First-principles data

Within r2SCAN meta-GGA, HfTi2CrC4 (C2/m, monoclinic) is found to have a formation energy of -0.72 eV/atom.

Within HSE06 hybrid DFT, CoRhF6 (R-3, rhombohedral) (remark: doubtful: it includes the strain energy of another functional's geometry) is found to have a formation energy of -1.96 eV/atom.

Ba6ScPbO2 (Fm-3m) was studied in DFT-LDA, where its formation energy equals -1.17 eV/atom.

Ca8Pd3Au3Zn2 (Fmm2, orthorhombic) was studied in DFT (PBEsol), where its formation energy equals -0.61 eV/atom.

Within HSE06 hybrid DFT, Ta3TiC4 (R-3m, rhombohedral) (remark: doubtful: it includes the strain energy of another functional's geometry) is found to have a formation energy of -0.84 eV/atom.

Sr5Ga2Bi (I4/mcm, tetragonal) was studied in DFT (PBEsol), where its formation energy equals -0.53 eV/atom.

Within TM, LaScPd10Ge4 (C2/m) (remark: doubtful: it includes the strain energy of another functional's geometry) is found to have a formation energy of -0.63 eV/atom.

Fe2Te (P-3m1, trigonal) was studied in rVV10, where its formation energy equals 0.06 eV/atom.

Within BLYP, MoWPt2 (C2/m) (remark: doubtful: it includes the strain energy of another functional's geometry) is found to have a formation energy of -0.21 eV/atom.

An atomically thin sheet of Hf2ZrTaS8 (C2/m, monoclinic) (1L) was studied in rVV10, where its formation energy equals -1.44 eV/atom.

TiTaB3 (Cmcm, orthorhombic) was studied in MACE-MPA-0 (machine-learned potential), where its formation energy equals -0.95 eV/atom.

Na4LiSbO5 (Cm, monoclinic) was studied in r2SCAN meta-GGA, where its formation energy equals -1.79 eV/atom.

MgSc2B6 (P6/mmm, hexagonal) was studied in TM, where its formation energy equals -0.64 eV/atom.

TaW6 (I4/mmm, tetragonal) was studied in r2SCAN meta-GGA, where its formation energy equals -0.06 eV/atom.

MnFe6Al5 (Cmmm, orthorhombic) was studied in BLYP (remark: doubtful: it includes the strain energy of another functional's geometry), where its formation energy equals -0.19 eV/atom.

Within DFT (PBEsol), Sc6RuTe2 (P-62m, hexagonal) is found to have a formation energy of -0.76 eV/atom.

Within DFT (PBEsol), BePbSb2 (I-42d, tetragonal) is found to have a formation energy of 0.15 eV/atom.

Within PET-OMat-S (machine-learned potential), Ba3Sr3Ca (P63/m, hexagonal) is found to have a formation energy of 0.02 eV/atom.

Within DFT (PBEsol), Zr2Ir6B (Fm-3m, cubic) is found to have a formation energy of -0.82 eV/atom.

Mg2CdHgTe2Se2 (P1, triclinic) was studied in PBEsol+D3 (remark: doubtful: it includes the strain energy of another functional's geometry), where its formation energy equals -0.62 eV/atom.

CoNi2B (Cmcm, orthorhombic) was studied in HSE06 hybrid DFT (remark: doubtful: it includes the strain energy of another functional's geometry), where its formation energy equals -0.15 eV/atom.

Tl2O2ClBr (Pmm2, orthorhombic) was studied in rVV10, where its formation energy equals -0.79 eV/atom.

Within DFT-LDA, MgRuIn2 (Cmcm) (remark: doubtful: it includes the strain energy of another functional's geometry) is found to have a formation energy of -0.06 eV/atom.

Within r2SCAN meta-GGA, MnFe6Co7 (P2/m) (remark: doubtful: it includes the strain energy of another functional's geometry) is found to have a formation energy of -0.10 eV/atom.